Simulation summary

When BeScAlTiO6 (Pna21) is calculated with hybrid DFT (HSE06), the calculated band gap is 5.15 eV. When Ba$_2$CdSbO$_6$ (Fm$\bar{3}$m) is calculated with DFT (r2SCAN), the maximum on-site magnetic moment is 0.16 μB, the magnetization is 0.08 T, the abs((N_↑ − N_↓)/(N_↑ + N_↓)) at E$_F$ is 97 % and the magnetic energy difference ΔE = E$_{other}$ − E$_{FM}$ (lowest-energy other order) is 7 meV per magnetic atom. When W2Si3As3S4 (P-6) (temperature: 300) is calculated with r²SCAN+D4, the four-phonon (4ph) share of scattering among the phonons responsible for heat transport at room temperature from the Peierls–Boltzmann equation in r2SCAN is 8.2 % and the Λ$_{50}$ at room temperature (phonon BTE, r2SCAN) is 250.4 nm. We ran r²SCAN+U on Na3CaFe2(PO4)3 (C2/c) and found that its G-modulus is 45 GPa and its E-modulus is 116 GPa. When CsHTe (P4/nmm) is calculated with hybrid DFT (HSE06), the magnetic moment per atom is 0.00 μ_B/atom. When GaV$_3$O$_9$ (C2/c) is calculated with DFT (r2SCAN), the ΔE$_f$ is -2.40 eV atom⁻¹. We ran hybrid DFT (HSE06) on InTaO$_3$F$_2$ (Pmma) and found that its calculated band gap is 3.63 eV. When K$_2$NaSbSeS$_3$ (Cm) is calculated with a learned potential, harmonic, on a structure that the potential relaxed and DFT didn't, the MLIP-predicted lowest ω$_{opt}$(Γ) (< 0 if imaginary) is 68 cm-1, the highest Γ-point phonon frequency without LO-TO splitting (machine-learning potential) is 384 cm-1, the phonon ω$_{min}$ over cell-doubling q (ML potential, < 0 if imaginary) is -7 cm-1 and the highest phonon frequency from a machine-learned interatomic potential is 402 cm-1.